Calculated properties

With optB88-vdW//r²SCAN+rVV10, we obtain for the reaction HfCpCl3 → Hf(C5H5)Cl2* + Cl* (HfCpCl3 = trichloro(cyclopentadienyl)hafnium) at a full inhibitor layer of acetylacetone (enol) (bound by Hacac → C5H7O2* + ½ H2; 2.7 per nm²) on bare Cu(111) (1.48 nm² cell) (remark: not checked against measurements; a higher saddle may lie on the way; the inhibitors move aside, over an unknown barrier) a TS energy relative to separated reactants of 0.39 eV, a reaction barrier from the adsorbed state of 1.19 eV and a change in transition-state energy due to the inhibitor (inhibited − uninhibited, most favorable site on each) of 1.02 eV.